DFT results

DFT-PBE run on yttrium iron antimonide YFe₂Sb₂ (No. 139) finished: DOS within ~0.2 eV of EF = 0.689 states/eV per atom, spin polarization near the Fermi level = -45.06 %, max. atomic spin moment ms = 2.598 μB
DFT-PBEsol run on Mn3Ge (Pm-3n) finished: net spin moment = 0.55 μB per atom; vs lab value: Mn3Ge (D0_22, I4/mmm): saturation moment per atom = 0.23 μB (298 K, composition Mn3.4Ge)
MACE-MPA-0 (machine-learned potential) run on intermetallic MnFe₅ (No. 164), ε_biax = +1.5% in the (0001) plane, all other strains zero finished: strain energy = 5.951 meV/atom, mean in-plane stress (negative in compression) = 5.444 GPa
PBE+D3(BJ) run on MoNbSe₃Te (No. 156), +0.8% biaxial strain parallel to (0001) finished: DOS within ~0.2 eV of EF = 0.633 states/eV per atom, strain energy = 1.139 meV/atom, mean in-plane stress (negative in compression) = 1.383 GPa